- Cu2RhO6Se (C2/c): DFT-r2SCAN elastic constant (C44) 70.1 GPa, elastic constant (C55) 34.4 GPa, elastic constant (C66) 9.9 GPa, elastic constant (C15) 14.6 GPa, elastic constant (C25) 18.1 GPa, elastic constant (C35) 1.8 GPa